Simulation summary

compound & space group & system & functional & remark & result \\
\hline
CdS & P63mc & Ag on Cd's site at the I2 stacking fault on (0001), charge -1 & r2SCAN & - & Bader charge of Ag (on the site nearest the fault plane) 0.42 e; distance from Ag to its nearest atom (on the site nearest the fault plane) 2.551 Å; Bader charge of Ag (far from the fault) 0.42 e; distance from Ag to its nearest atom (far from the fault) 2.549 Å \\
β-gallia & - & Ti$_{Ga}$ defect, at the 4i position with 6 O nearest neighbours at 2.00 Å on average & HSE06 & this method missed its lab check on levels & zero phonon line (hole capture at charge 0) 3.52 eV; relaxation energy (hole capture at charge 0) 1.06 eV; mean phonon energy (hole capture at charge 0) 75 meV; lower bound on the Huang Rhys factor (hole capture at charge 0) 14.1; classical barrier to nonradiative capture (hole capture at charge 0) 1.42 eV; emission peak if radiative (hole capture at charge 0) 2.46 eV \\
Si(110):H (1 H per top Si) & - & etch step (*Si)(*SiH)2SiH + HF(g) + H2O(g) → (*SiH)2SiHF + *SiH + H2O(g) (HF breaking the Si-Si back bond, with H2O as the proton's relay), cell area 1.25 nm² & r2SCAN+rVV10 & the saddle covers only part of the step & lower bound on the transition state's imaginary frequency 314 cm-1 \\
amorphous In-Ga-Zn oxide (In:Ga:Zn = 2:2:1) & - & O atom (of a hydroxyl; neighbours Ga at 2.02 Å (which has 5 O), Zn at 2.07 Å (4 O), In at 2.48 Å (6 O); H at 0.979 Å; 0.98 Å from the defect) at interstitial H (charge +1; as a hydroxyl; nearest metals Ga at 2.5 Å, Zn at 2.6 Å, In at 2.8 Å, In at 2.8 Å and In at 3.0 Å), 1 eV broadening, energy scale calibrated to ZnO's measured peak & r2SCAN with a full core hole & not checked against measurements; a learned potential made the glass & peak cross-section of the O K-edge absorption (the only peak) 1.43 Mb \\
α-quartz SiO2 & P3221 & Hf on Si's site next to interstitial H, net spin 1 μB at charge 0 and 0 μB at charge -1, in a metastable form at charge -1 & r2SCAN & one charge is never the lowest (negative U); such values missed their lab check & relaxation energy (charge 0, from the geometry of charge -1) 1.85 eV; relaxation energy (charge -1, from the geometry of charge 0) 2.03 eV \\
aqueous-phase attack of the H$_2$F$_3$⁻ ion that cleaves the Si–N bond of Si(NHSiH$_3$)$_2$(OH)-NHSiH$_3$ (a cluster representing silicon nitride) & - & associative pathway, 3 additional explicit waters, etchant concentration 1 mol/L & LC-ωPBE-D3(BJ)/SMD//B3LYP-D4 & this method missed its lab check; ωB97M-V's Si-N barriers are far below those from measured etch rates & Gibbs energy barrier at 25 °C (largest rise from the reactants or any minimum reached first) 46.6 kJ/mol; log10 of the Eyring rate per bond in s⁻¹ (25 °C, 1 mol/L of etchant) 4.6 \\
alpha-aluminium oxide & R$\bar{3}$c & Au$_{Al}$ defect, energetically preferred configuration in each charge state & DD-r2SCAN & not checked against measurements & relaxation volume (charge -1, Fermi level at the valence band top) 13.4 Å³; relaxation volume (charge -1, Fermi level at the conduction band bottom) 5.4 Å³ \\
β-Si$_3$N$_4$(0001) slab terminated by 6.0 NH$_2$ and 6.0 NH per square nanometer of surface & - & surface N atom (bonded to 2 H and 2 Si; donating 2 H bonds to N; 1.4 Å below the adsorbate-free surface's top heavy atom) beside the adsorbed product of the step N-H* + WF6 → N-WF5* + HF, adsorption density 0.67 nm⁻² & HSE06 ΔSCF on r2SCAN+rVV10 geometries & its lab check passed, but had no case like this; the product may have lower forms & core-level N 1s binding energy (from the vacuum level of the adsorbate-free surface, calibrated to one measured line) 403.02 eV; core-level N 1s binding-energy shift (relative to the substrate's own line) 2.58 eV \\
low-density a-InGaZnO$_4$ (ρ = 4.75 g/cm³) & - & O atom (neighbours Ga at 1.84 Å (which has 4 O), Ga at 1.88 Å (4 O), In at 2.25 Å (4 O)), sample 3, generated by quenching, no defect introduced, smeared by 1 eV, energy axis anchored to the peak position measured for ZnO & r2SCAN with half a core hole & such values missed their lab check; a learned potential made the glass & onset of the O K-edge absorption (where the cross-section reaches 0.25 Mb) 532.23 eV; centroid of the O K-edge absorption (over 528 to 548 eV) 538.93 eV; peak energy of the O K-edge absorption (1st of 2 peaks) 535.2 eV; peak energy of the O K-edge absorption (2nd of 2 peaks) 538.4 eV \\
reaction Ru(EtCp)2(g) + 28 H2O(g) → Ru(s) + 14 CO2(g) + 37 H2(g) & - & - & r2SCAN+rVV10//rev-vdW-DF2 & this method missed its lab check, putting depositions too far uphill & electronic reaction energy 16.70 eV; reaction free energy with each gas at 1 bar (200 °C) -1.09 eV; reaction free energy with each gas at 1 bar (300 °C) -3.43 eV; reaction free energy with each gas at 1 bar (400 °C) -5.87 eV \\
gas-phase reaction CoCl2(PH3) → CoCl2 + PH3 & - & - & ωB97M-V//PBE0-D3(BJ) & this method missed its lab check & bond dissociation enthalpy at 298 K 56.8 kJ/mol; Gibbs energy of reaction at 298 K and 1 bar 24 kJ/mol; Gibbs energy of reaction at 500 K and 1 bar 1 kJ/mol; Gibbs energy of reaction at 700 K and 1 bar -23 kJ/mol \\
hydrogen-occupied oxygen vacancy (one H) in a-In-Ga-Zn-O, metal atomic ratio In:Ga:Zn = 1:2:1 & - & - & HSE06 (relaxed in HSE06) & a learned potential made the glass; not checked against measurements; leaves out levels buried in the valence band; some of its traps are shallow in r2SCAN, and may ionise in a larger cell & standard deviation over sites of the filled Kohn-Sham defect level (charge -1) 0.37 eV \\
isolated system of one neutral rubidium atom and one neutral indium atom & - & lowest-energy state found, separate α and β spatial orbitals & scalar-relativistic ωB97M-V & unlike r2SCAN's & net number of unpaired spins (0.5 Å apart) 2 \\
scandium-doped wurtzite GaN (33.3% of cation sites) with dopants only in alternate basal planes & - & stress: 0, cell: Ga$_{32}$Sc$_{16}$N$_{48}$, polarization switching: homogeneous, path: via layered hexagonal & r2SCAN+rVV10 & - & spontaneous polarization (half the charge switched along c) 118.0 μC/cm²; mean travel of the anions relative to the cations 1.215 Å; effective charge of an anion over its travel -2.98 e \\
MoF$_6$ on NH/Mo(110) at a precoverage of 10.7 NH/nm² & - & supercell area of 1.12 nm² & r2SCAN+rVV10//rev-vdW-DF2 & the same calculation in rev-vdW-DF2 missed its lab check on clean surfaces & adsorption energy (negative if bound) -3.19 eV; change in adsorption energy from the clean surface (positive if weaker) 0.19 eV \\
first intermediate in the aqueous cleavage of the Si-N bond of Si(OH)3-NHSiH3 (a cluster model of silicon nitride) by water (helped by NH4⁺) & - & 3 further explicit waters, etchant at 1 mol/L, associative path; at this point: adduct & B3LYP-D4/C-PCM & - & Si-N distance (bond to the leaving group) 1.946 Å \\
molecular O$_2$ at an interstitial site in a-In-Ga-O (In:Ga atomic ratio 3:1) & - & at a site beside a void where it rests at charge 0 as a triplet O2 molecule, with O bonded to In at 2.64 Å, and O bonded to In at 2.51 Å, In at 2.51 Å, Fermi level at the conduction band minimum, against O2 gas & HSE06 & a learned potential made the glass; not checked against measurements, and a related check on crystals missed; without dispersion; one site in one model; includes a lasting rearrangement of the glass & formation energy (charge -1) 0.36 eV; formation energy (charge -2) 0.08 eV \\
single Ni atom on freestanding 1T-SnS$_2$ monolayer with two S vacancies at nearest sites on opposite faces & - & TS for passing through the sheet & r2SCAN+rVV10 & - & distance from the sheet's mid-plane 0.34 Å; Bader charge of Ni 0.01 e; Hirshfeld moment of Ni 0.00 μB; net spin moment 0 μB; shortest Ni-S distance 2.15 Å; shortest Ni-Sn distance 2.42 Å \\
unmodified tungsten (110) & - & ordered monolayer of the thiol C8H18S (R-SH → RS* + ½ H2, R = octyl), areal density 3.54 nm⁻², 1-molecule supercell & rev-vdW-DF2 & this kind of calculation missed its lab check & monolayer thickness (from the uncoated surface's top atom to the molecules', not counting H) 8.8 Å \\
Pt5AgSi & P4/mmm & (101) top surface, current along [010], single crystal with fully diffuse surfaces & r2SCAN + a Boltzmann size-effect model & not checked against measurements; its bulk resistivity comes from a calculation that missed its lab check & square-wire resistivity at 295 K (5 nm wide) 32.1 μΩ cm; square-wire resistivity at 295 K (10 nm wide) 22.5 μΩ cm; square-wire resistivity at 295 K (20 nm wide) 17.4 μΩ cm \\
amorphous indium-zinc oxide with a cation ratio of In:Zn = 1:3 & - & - & r2SCAN & a learned potential made the glass & mean In-O bond length 2.179 Å; mean Zn-O bond length 2.006 Å; mean coordination number of In 5.42; mean coordination number of Zn 4.13; mean coordination number of O 3.96 \\
Al replacing Ga near the interface of an amorphous HfO$_2$ layer on amorphous InGa$_3$Zn$_2$O$_8$ & - & depth in a-InGa$_3$Zn$_2$O$_8$ = 1.1 Å, relative to interface 1 & r2SCAN & one site in one model; shallow levels aren't counted & stable charge across the gap of amorphous InGa3Zn2O8 0.00 e \\
C at the Σ9 (111)/(-1-15)[1-10] asymmetric tilt grain boundary in fcc Cu & - & interstitial, 3.01 solute atoms per nm² & PBEsol + Landauer transport & the same calculation in r2SCAN missed its lab check on pure metals' clean boundaries; a lower structure may exist; may not be converged & specific resistance added to the clean boundary's 0.227 fΩ m²; specific resistance 0.371 fΩ m²; mean electron reflection probability (incident from the (111) grain) 28.8 %; mean electron reflection probability (incident from the (-1-15) grain) 30.0 %; Landauer conductance per area 0.7930 ×10¹⁵ S/m² \\
free-standing (001) slab of polar orthorhombic (Pca21) Hf$_{0.5}$Zr$_{0.5}$O$_2$ with 6 cation layers & - & each surface takes up 3 H$_2$O per 26 Å² cell, polar direction c, Hf and Zr ordered in alternate layers, face polarities refer to the film as cut & PBEsol on r2SCAN+rVV10 geometries & not checked against measurements; the film left that phase as it relaxed, and what it became depends on the search & excess energy per surface area (mean of both faces, relative to the crystal and free H2O at 0 K) -0.439 J/m²; energy relative to the bulk monoclinic (P21/c) phase and free H2O at 0 K -65.1 meV per cation \\